Compound; Symmetry; System; Functional; Remark; Result
Zn3Ga2N4; No. 186; -; r2SCAN; -; formation energy -0.26 eV/atom
Sc2Ti6N7; Fm-3m; (100) surface; r2SCAN; -; surface energy 1.57 J/m2
Na3BO3; No. 176; -; derived from HSE06, and from the study of self-trapping (r²SCAN, with the carrier's self-interaction removed), with any spin-orbit correction; -; calculated band gap, with any spin-orbit shift, less the depth of the self-trapped hole's level 2.28 eV
NbW10Mo3As; No. 129; -; r2SCAN; -; formation energy -0.05 eV/atom
LaAu2Ge2; No. 139; neutral La vacancy defect, La-rich; r2SCAN; -; formation energy 4.36 eV
OsInGa2; P-421m; (101) surface; r²SCAN+rVV10; may be polar; surface energy 1.72 J/m2
ordered In0.5Al0.5Se0.375S0.625; No. 9; -; r2SCAN; -; formation energy -0.89 eV/atom
BiSbSe2S2; No. 36; -; r²SCAN+rVV10; -; volume 26.1 Å³/atom